Computed values

abstraction WBr5(g) + SiH3(g) → WBr4(g) + SiH3Br(g); ωB97X-D3(BJ); W Hirshfeld charge (first product): 0.36 e; length of the newly formed Si–Br bond in the second product: 2.21 Å; Mayer bond order between the newly bonded Si and Br atoms in the second product: 1.13; Hirshfeld (stockholder) charge on the second product's Si atom: 0.31 e
abstraction WOCl4(g) + SiCl3(g) → WOCl3(g) + SiCl4(g); ωB97X-D3(BJ); W Hirshfeld charge (first product): 0.63 e; length of the newly formed Si–Cl bond in the second product: 2.02 Å; Mayer bond order between the newly bonded Si and Cl atoms in the second product: 1.25; Hirshfeld (stockholder) charge on the second product's Si atom: 0.34 e